DFT results

We ran rev-vdW-DF2 on Mg-doped Cu(111) (one substitutional dopant, site 2.1 Å below the surface) and found that its height of Mg above the clean surface's top atoms is -1.98 Å, its displacement of Mg from the lattice site is 0.07 Å, its distance from Mg to the nearest Cu is 2.58 Å, its Bader charge of Mg is 1.50 e and its largest displacement of a host atom is 0.13 Å.